## NiNb2S6 (C2/m), sheet, 2 layers
rVV10 results
density of states within about 0.2 eV of the Fermi level: 0.189 states/eV per atom

## AuCu5, (10-10) film, about 12 Å thick ({11-20} on the underlying hexagonal axes), with Ag for the outermost Cu
HSE results
density of states within about 0.2 eV of the Fermi level: 0.182 states/eV per atom

## MgPt2Al (P4/mmm), (110) surface, 8.2 Å film
HSE results
density of states within about 0.2 eV of the Fermi level: 0.309 states/eV per atom

## Ti5O2 (C2/c), (001) surface, 10.7 Å film
HSE results
density of states within about 0.2 eV of the Fermi level: 0.399 states/eV per atom

## Mg2Ru2Sn intermetallic, film with its surfaces parallel to the (100) planes, approximately 10 Å thick, indexed in the ordered unit cell, with Cd on the outermost Mg sites
GGA-PBEsol results
density of states within about 0.2 eV of the Fermi level: 0.847 states/eV per atom
spin polarisation near the Fermi level: -8.82 %
largest spin moment on one atom: 0.270 μB

## NiCu2Zn3 intermetallic (P4/mmm, No. 123)
OFR2 results
density of states within about 0.2 eV of the Fermi level: 0.358 states/eV per atom

## gadolinium cobalt boride GdCo2B2 (I4/mmm, No. 139)
r²SCAN results
density of states within about 0.2 eV of the Fermi level: 0.347 states/eV per atom
spin polarisation near the Fermi level: 4.65 %
largest spin moment on one atom: 7.111 μB

## yttrium copper arsenide Y2CuAs2 (P6_3/mmc, No. 194), (11-20)-oriented surface, 6.1-Å-thick slab
GGA-PBEsol results
density of states within about 0.2 eV of the Fermi level: 0.417 states/eV per atom

## strontium nickel silicide SrNiSi2 (R3m, No. 160), (11-20)-oriented surface, 5.8-Å-thick slab
HSE results
density of states within about 0.2 eV of the Fermi level: 0.299 states/eV per atom

## Mg5Bi intermetallic (P-62m, No. 189), (10-10)-oriented surface, 19.2-Å-thick slab
r²SCAN results
density of states within about 0.2 eV of the Fermi level: 0.463 states/eV per atom

## Pt4CuSn intermetallic (C2/m, No. 12), (0 1 0)-oriented surface, 9.4-Å-thick slab
r²SCAN results
density of states within about 0.2 eV of the Fermi level: 0.601 states/eV per atom

## Mg2LaZn2Sn2 intermetallic (R-3m, No. 166), (11-20)-oriented surface, 9.4-Å-thick slab
r²SCAN results
density of states within about 0.2 eV of the Fermi level: 0.377 states/eV per atom

## La3ScZn4 intermetallic (P4/mmm, No. 123), (1 1 0)-oriented surface, 7.4-Å-thick slab
HSE03 results
remark: doubtful
density of states within about 0.2 eV of the Fermi level: 0.841 states/eV per atom

## rhodium molybdenum oxide Rh2MoO6 (P4_2/mnm, No. 136), (0 0 1)-oriented surface, 13.5-Å-thick slab
GGA-PBEsol results
density of states within about 0.2 eV of the Fermi level: 0.587 states/eV per atom

## Co3Al4 intermetallic (R-3m, No. 166), (10-11)-oriented surface, 3.4-Å-thick slab
r²SCAN results
density of states within about 0.2 eV of the Fermi level: 0.515 states/eV per atom
spin polarisation near the Fermi level: -40.98 %
largest spin moment on one atom: 1.210 μB

## CaAu2Al intermetallic (R-3m, No. 166)
GGA-PBEsol results
density of states within about 0.2 eV of the Fermi level: 0.446 states/eV per atom
mean Fermi velocity: 8.025 10⁵ m/s
shear modulus (Hill average): 28.57 GPa
Young's modulus (Hill average): 74.16 GPa
elastic constant C11: 146.2 GPa
elastic constant C12: 65.74 GPa